DFT results

## CoNi8Ga3 [C2/m, no. 12]
DFT-r2SCAN results
bulk modulus: 198 GPa

## WPt3 [I4/mmm, no. 139]
DFT-r2SCAN results
bulk modulus: 309 GPa